An O atom (bonded to 3 In; 2.99 Å from the defect) at interstitial H (charge -1; as a hydroxyl; nearest metals In at 2.6 Å, In at 2.6 Å, In at 2.8 Å, In at 2.9 Å and In at 3.0 Å) in amorphous In-Ga-Zn-O (In:Ga:Zn = 10:1:1) was studied in HSE06 on r2SCAN geometries (remark: such values missed their lab check; a learned potential made the glass; it may ionize in a larger cell; metals trap two of the electrons, and in HSE06 such forms are almost never as stable as charge +1; includes a lasting rearrangement of the glass), where its electric quadrupole coupling constant C_Q of the O-17 nucleus equals 4.38 MHz.